Computed values

DD-PBE0 on HSE06 geometries gives a Ta–Sr defect pair (Ta<sub>Hf</sub>–Sr<sub>Hf</sub>) in monoclinic hafnium(IV) oxide in P2<sub>1</sub>/c (charge -2, spin 1/2, about C1 symmetry, nucleus: O with 1 Ta at 2.04 Å and 2 Hf at 2.06 to 2.12 Å, 2.04 Å from the atom with the most spin) an isotropic ¹⁷O hyperfine coupling a of 3.50 MHz, an axial ¹⁷O hyperfine coupling b (A∥ = a + 2b) of -3.44 MHz and a net spin on the atom (in its Voronoi cell) of 0.038 electrons.
harmonic transition-state theory on r2SCAN+rVV10//rev-vdW-DF2 gives cleavage of adsorbed cyclo[CH(SiCl)CHCHCHCH] into adsorbed cyclopentadienyl and adsorbed SiCl on the mixed Si/Ti-terminated Ti<sub>5</sub>Si<sub>3</sub>(0001) surface (remark: the same calculation in rev-vdW-DF2 missed its lab check on barriers; run without spin, with rev-vdW-DF2's change with spin added; the program warned about an electronic state; only an estimate, as no saddle converged) a log10 of the forward rate constant in s⁻¹ (200 °C) of 12.2, a log10 of the forward rate constant in s⁻¹ (300 °C) of 12.6, a log10 of the forward rate constant in s⁻¹ (400 °C) of 12.8 and a log10 of the backward rate constant in s⁻¹ (300 °C, per site at unit coverages) of 4.4.
HSE06 on r2SCAN geometries predicts that an In atom (bonded to 6 O; 3.93 Å from the defect) at an O vacancy (charge +2; the missing O was bonded to 3 In and 1 Ga; nearest metals In at 2.0 Å, In at 2.0 Å, Ga at 2.2 Å, In at 2.6 Å and Ga at 3.7 Å) in non-crystalline In-Ga oxide of metal composition In:Ga = 3:1 (remark: such values missed their lab check, which had only other elements; a learned potential made the glass) has a quadrupole coupling C_Q of ¹¹⁵In of 144 MHz.
r2SCAN on HSE06 geometries predicts that a Hf–Hf defect pair (Hf<sub>Al</sub>–Hf<sub>Al</sub>) in wurtzite aluminium nitride (charge 0, spin 1, about Cs symmetry, nucleus: Al with 4 N at 1.85 to 1.90 Å, 3.03 Å from the atom with the most spin) (remark: the ground state is unsure; the isotropic part lacks core polarization) has an isotropic ²⁷Al hyperfine coupling a of 7.08 MHz and an axial ²⁷Al hyperfine coupling b (A∥ = a + 2b) of -0.49 MHz.
r²SCAN gives a free-standing 1.06 nm thick (100) film of TiN in Fm-3m (5 atomic layers, with 5.6 N atoms/nm² adsorbed in an ordered layer on the top face) (remark: not checked against measurements; the adsorbed layer is unstable against desorbing as molecules) an adsorption energy per N atom (against ½ N2, negative if bound, without zero-point energy) of 1.17 eV.
ωB97X-D3(BJ) predicts that the pre-reactive complex of the abstraction SnCl<sub>4</sub> + SiCl<sub>3</sub> → SnCl<sub>3</sub> + SiCl<sub>4</sub> in the gas phase (total electron spin 1/2) has an entropy at 298 K and 1 bar relative to the separated reactants of -155.2 J/(mol K), a Sn-Si distance (additional bond between the two reactants) of 3.36 Å, a Sn-Si Mayer bond order (additional bond between the two reactants) of 0.16, a total Hirshfeld charge on the first reactant's atoms of 0.00 e and a net spin population on the first reactant's atoms of 0.19.
r²SCAN predicts that an O atom (bonded to 3 Ga at 1.83 to 1.98 Å) (the higher in coupling of 2 such) in Ga<sub>2</sub>O<sub>3</sub> (amorphous) (defect-free quenched configuration #8) (remark: such values missed their lab check; a learned potential made the glass) has a quadrupole coupling C_Q of ¹⁷O of 5.45 MHz and a field-gradient asymmetry η of 0.68.
HSE gives Ga on Si's site near the interface of Si3N4 on the polar faces of Al0.25Ga0.75N (1.7 Å into the amorphous Si3N4 from interface 1, the metal face, (0001), of Al0.25Ga0.75N against Si3N4, at a site bonded to 4 N, Fermi level at the VBM of Al0.25Ga0.75N, against α-Ga and Si) (remark: one site in one model; a hybrid's energy for a metal is a doubtful reference; not checked against measurements) a formation energy (charge +1) of 3.04 eV, a formation energy (charge 0) of 3.74 eV and a formation energy (charge -1) of 4.74 eV.
RPBE on r2SCAN geometries gives Y impurity in rhodium aluminide in Pm-3m (Δμ<sub>i</sub> ≤ 0 and vacancy E<sub>f</sub> ≥ 0 as the only bounds on the rich limits, no limits from other compounds) (remark: the same calculation in r2SCAN missed its lab check; may not be converged with the cell's size; this route is in doubt) an equilibrium activation energy of diffusion by Rh vacancies, from its most stable site (Rh-rich) of 8.50 eV and an equilibrium activation energy of diffusion by Rh vacancies, from its most stable site (Al-rich) of 3.74 eV.
HSE06 on r2SCAN geometries predicts that an O atom (bonded to 1 Ga and 2 Zn; to 1 Ga and 3 Zn without the defect; 3.33 Å from the defect) at interstitial H (charge -1; as a hydroxyl; nearest metals Zn at 2.5 Å, Ga at 2.6 Å, Ga at 2.6 Å, Zn at 2.7 Å and Zn at 2.9 Å) in non-crystalline Ga-Zn oxide of metal composition Ga:Zn = 1:1 (remark: such values missed their lab check; a learned potential made the glass; metals trap two of the electrons) has a quadrupole coupling C_Q of ¹⁷O of 4.71 MHz.
LC-ωPBE-D3(BJ)/SMD//B3LYP-D4 predicts that HF<sub>2</sub>⁻-mediated Hf–O bond cleavage in the Hf(OSiH<sub>3</sub>)<sub>2</sub>(OH)-OSiH<sub>3</sub> cluster model of hafnium silicate in aqueous solution (3 additional explicit H₂O, etchant at 1 mol L⁻¹, path starting with binding of the new group at the metal center) (remark: this method missed its lab check; includes the metal's uptake of water; the metal may hold too few waters; forms with a further bridge, which can be much lower, were left out) has a Gibbs energy of the third intermediate relative to the separated reactants (with the bond whole and a new group other than water on the metal, 25 °C) of -84.1 kJ/mol, a Gibbs energy of the fourth transition state relative to the separated reactants (Hf-O breaks, 25 °C) of -43.8 kJ/mol and a Gibbs energy of the product complex relative to the separated reactants (25 °C) of -88.4 kJ/mol.
transition-state theory with Eckart tunneling on r2SCAN-D4//ωB97X-D3(BJ) gives the gas-phase ligand exchange Cu(dmap)2 + Zn(C2H5)2 → Cu(C2H5)(dmap) + Zn(C2H5)(dmap) (dmap: 1-dimethylamino-2-propoxide) (remark: not checked against measurements; overstated, as the saddle lies below the reactants) a log10 of the rate constant in cm³ molecule⁻¹ s⁻¹ (100 °C, high-pressure limit) of -14.8, a log10 of the rate constant in cm³ molecule⁻¹ s⁻¹ (200 °C, high-pressure limit) of -14.3, a log10 of the rate constant in cm³ molecule⁻¹ s⁻¹ (300 °C, high-pressure limit) of -14.6 and a log10 of the rate constant in cm³ molecule⁻¹ s⁻¹ (400 °C, high-pressure limit) of -14.8.